{"compound": "SnSSe (S-Sn-Se from the bottom) on ZrS2 bilayer in AbC CbA stacking", "system": "atomic planes listed from the bottom, A/B/C for anions, layers strained to share one in-plane unit cell", "method": "optB86b-vdW", "remark": "not checked against measurements; sensitive to the choice of valence shells", "E − E(AbC AcB) [meV per unit cell]": 76.40, "d_int (distance between the layers' facing atomic planes) [Å]": 3.541}